Simulation summary

* MoWO$_{6}$ (P4mm), Nb$_{Mo}$, site fraction 1/4: GGA-PBE cell parameter a 5.354 Å, lattice constant c 4.075 Å, average distance from the dopant site to its 5 nearest neighbors 1.937 Å, lattice volume change on a per-atom basis 1.049 %
* InAl$_{2}$Sb$_{3}$ (P3m1), Zn$_{In}$ (site 2 of 2), x_Zn = 25%: GGA-PBEsol cell parameter a 4.391 Å, lattice constant c 21.86 Å, average distance from the dopant site to its 4 nearest neighbors 2.663 Å, lattice volume change on a per-atom basis -1.909 %